RPBE//rev-vdW-DF2 run on SiH2N(C(CH3)(NCH3))(CH3) on Ni/Si-terminated NiSi (010) in the b < a < c axis setting (remark: the same calculation in rev-vdW-DF2 missed its lab check) finished: formation energy (against CH4(g), NH3(g), SiH4(g) and H2(g)) = 4.58 eV
r2SCAN+rVV10//rev-vdW-DF2 run on atomic Si adsorbed on Co/Si-terminated CoSi2(110) (remark: the same calculation in rev-vdW-DF2 missed its lab check) finished: formation energy (against SiH4(g) and H2(g)) = -0.26 eV
RPBE//rev-vdW-DF2 run on CH3CHOH adsorbed on Mo(110) precovered with 2.3 (EtCp) per nm², 1.75 nm² cell (remark: the same calculation in rev-vdW-DF2 missed its lab check on clean surfaces) finished: formation energy (against CH4(g), H2O(g) and H2(g)) = 2.61 eV
r²SCAN run on N_O point defect close to the interface of amorphous HfO2 on amorphous InGaZn4O7, 6.5 Å into the amorphous InGaZn4O7 from interface 2, at a site bonded to 1 Ga + 1 In + 2 Zn, Fermi level at the VBM of amorphous InGaZn4O7, against N2 molecules and O2 molecules (remark: one site in one model; not checked against measurements) finished: formation energy (charge 0) = 4.63 eV, formation energy (charge -1) = 5.34 eV